Simulation summary

We ran PBEsol+DMFT on orthorhombic YMnNiGe₂ (F222) and found that its largest lasting moment of a d shell in the paramagnet is 2.532 μB and its largest instantaneous moment of a d shell is 2.960 μB.
We ran PBEsol+DMFT on tetragonal Ag₂MnGeS₄ (I4̄) and found that its largest lasting moment of a d shell in the paramagnet is 4.751 μB and its largest instantaneous moment of a d shell is 4.777 μB.
We ran PBEsol+DMFT on A15 Fe (Pm-3n) and found that its largest lasting moment of a d shell in the paramagnet is 1.855 μB, its largest instantaneous moment of a d shell is 2.409 μB and its mass enhancement of the quasiparticles is 4.633.
When tetragonal Co₂NiAl (P4/mmm) (at 6 GPa) is calculated with PBEsol+DMFT, the largest lasting moment of a d shell in the paramagnet is 0.757 μB, the largest instantaneous moment of a d shell is 1.553 μB and the mass enhancement of the quasiparticles is 2.131.
We ran PBEsol+DMFT on orthorhombic CrC (Cmcm) (on the lattice of CrB) and found that its largest lasting moment of a d shell in the paramagnet is 0.356 μB, its largest instantaneous moment of a d shell is 1.903 μB and its mass enhancement of the quasiparticles is 1.350.
When orthorhombic MgY₂Rh₂ (Immm) (at 1.5 GPa) is calculated with PBEsol+DMFT, the largest lasting moment of a d shell in the paramagnet is 0.019 μB, the largest instantaneous moment of a d shell is 1.124 μB and the mass enhancement of the quasiparticles is 1.032.
We ran PBEsol+DMFT on rhombohedral ScMnFeCo₃ (R3m) and found that its largest lasting moment of a d shell in the paramagnet is 3.734 μB and its largest instantaneous moment of a d shell is 3.853 μB.
When hexagonal PdNiBi (P6̄2m) is calculated with PBEsol+DMFT, the largest lasting moment of a d shell in the paramagnet is 0.078 μB, the largest instantaneous moment of a d shell is 0.941 μB and the mass enhancement of the quasiparticles is 1.262.
When tetragonal NbRh₂Al₃ (P4/mmm) is calculated with PBEsol+DMFT, the largest lasting moment of a d shell in the paramagnet is 0.089 μB, the largest instantaneous moment of a d shell is 1.711 μB and the mass enhancement of the quasiparticles is 1.088.
We ran PBEsol+DMFT on tetragonal VGe₂ (I4/mmm) and found that its largest lasting moment of a d shell in the paramagnet is 0.196 μB, its largest instantaneous moment of a d shell is 1.903 μB and its mass enhancement of the quasiparticles is 1.251.
We ran PBEsol+DMFT on cubic NiIr₇ (Fm3̄m) and found that its largest lasting moment of a d shell in the paramagnet is 0.331 μB, its largest instantaneous moment of a d shell is 1.050 μB and its mass enhancement of the quasiparticles is 1.192.
We ran PBEsol+DMFT on CaCoMnGe2 (I-4m2) and found that its largest lasting moment of a d shell in the paramagnet is 2.626 μB and its largest instantaneous moment of a d shell is 3.036 μB.
When tetragonal Sr₂TiNbO₆ (I4/m) (+2% uniaxial strain along [110]) is calculated with PBEsol+DMFT, the largest lasting moment of a d shell in the paramagnet is 0.152 μB, the largest instantaneous moment of a d shell is 1.433 μB and the mass enhancement of the quasiparticles is 1.233.
We ran PBEsol+DMFT on rhombohedral NiAu₅Sn₆ (R3̄) and found that its largest lasting moment of a d shell in the paramagnet is 0.048 μB, its largest instantaneous moment of a d shell is 0.944 μB and its mass enhancement of the quasiparticles is 1.046.
We ran PBEsol+DMFT on tetragonal BaFeRhP₂ (I4̄m2) and found that its largest lasting moment of a d shell in the paramagnet is 0.194 μB, its largest instantaneous moment of a d shell is 1.753 μB and its mass enhancement of the quasiparticles is 1.216.
When TiZrCGe (P-6m2) is calculated with PBEsol+DMFT, the largest lasting moment of a d shell in the paramagnet is 0.055 μB, the largest instantaneous moment of a d shell is 1.547 μB and the mass enhancement of the quasiparticles is 1.049.
We ran PBEsol+DMFT on tetragonal Y₃PdAg₂ (P4/mmm) (at 1.5 GPa) and found that its largest lasting moment of a d shell in the paramagnet is 0.000 μB, its largest instantaneous moment of a d shell is 0.747 μB and its mass enhancement of the quasiparticles is 1.002.
When cubic MoCo₃ (Pm3̄m) is calculated with PBEsol+DMFT, the largest lasting moment of a d shell in the paramagnet is 0.229 μB, the largest instantaneous moment of a d shell is 1.762 μB and the mass enhancement of the quasiparticles is 1.538.
When tetragonal YMn₂Ga₂C (P4/mmm) is calculated with PBEsol+DMFT, the largest lasting moment of a d shell in the paramagnet is 1.337 μB, the largest instantaneous moment of a d shell is 2.351 μB and the mass enhancement of the quasiparticles is 2.825.
When Y3Rh2Ag (P4/mmm) (-1.5% biaxial strain in the (001) plane) is calculated with PBEsol+DMFT, the largest lasting moment of a d shell in the paramagnet is 0.057 μB, the largest instantaneous moment of a d shell is 1.195 μB and the mass enhancement of the quasiparticles is 1.055.
When hexagonal Ti₂ZnN (P6₃/mmc) is calculated with PBEsol+DMFT, the largest lasting moment of a d shell in the paramagnet is 0.103 μB, the largest instantaneous moment of a d shell is 1.574 μB and the mass enhancement of the quasiparticles is 1.186.
We ran PBEsol+DMFT on rhombohedral Mg₂Co₃Ga (R3̄m) and found that its largest lasting moment of a d shell in the paramagnet is 0.714 μB, its largest instantaneous moment of a d shell is 1.506 μB and its mass enhancement of the quasiparticles is 2.420.
We ran PBEsol+DMFT on Mn5Pb (Cmmm) and found that its largest lasting moment of a d shell in the paramagnet is 3.133 μB and its largest instantaneous moment of a d shell is 3.363 μB.
We ran PBEsol+DMFT on tetragonal Sc₂MnFeAu₈ (I4/mmm) and found that its largest lasting moment of a d shell in the paramagnet is 3.876 μB and its largest instantaneous moment of a d shell is 3.966 μB.
We ran PBEsol+DMFT on cubic PdAlSb (F4̄3m) and found that its largest lasting moment of a d shell in the paramagnet is 0.005 μB, its largest instantaneous moment of a d shell is 0.714 μB and its mass enhancement of the quasiparticles is 1.007.
When cubic FeIr₇ (Fm3̄m) (at 5 GPa) is calculated with PBEsol+DMFT (remark: not the ground state), the largest lasting moment of a d shell in the paramagnet is 1.426 μB, the largest instantaneous moment of a d shell is 2.263 μB and the mass enhancement of the quasiparticles is 1.468.
When hexagonal ScNiSi (P6̄2m) (on the lattice of ScNiAl) is calculated with PBEsol+DMFT, the largest lasting moment of a d shell in the paramagnet is 0.037 μB, the largest instantaneous moment of a d shell is 1.008 μB and the mass enhancement of the quasiparticles is 1.105.
We ran PBEsol+DMFT on orthorhombic K₂V₂Br₅Cl (Amm2) (remark: not the ground state) and found that its largest lasting moment of a d shell in the paramagnet is 2.964 μB and its largest instantaneous moment of a d shell is 3.047 μB.
When orthorhombic TiMoSi₂ (Pmn2₁) is calculated with PBEsol+DMFT, the largest lasting moment of a d shell in the paramagnet is 0.151 μB, the largest instantaneous moment of a d shell is 1.716 μB and the mass enhancement of the quasiparticles is 1.149.
We ran PBEsol+DMFT on NbSiAs (P4/nmm) and found that its largest lasting moment of a d shell in the paramagnet is 0.000 μB, its largest instantaneous moment of a d shell is 1.702 μB and its mass enhancement of the quasiparticles is 1.057.
When cubic MgHfPd₂ (Fm3̄m) is calculated with PBEsol+DMFT, the largest lasting moment of a d shell in the paramagnet is 0.000 μB, the largest instantaneous moment of a d shell is 0.717 μB and the mass enhancement of the quasiparticles is 1.007.
We ran PBEsol+DMFT on CaF2-type NiSi₂ and found that its largest lasting moment of a d shell in the paramagnet is 0.018 μB, its largest instantaneous moment of a d shell is 0.971 μB and its mass enhancement of the quasiparticles is 1.061.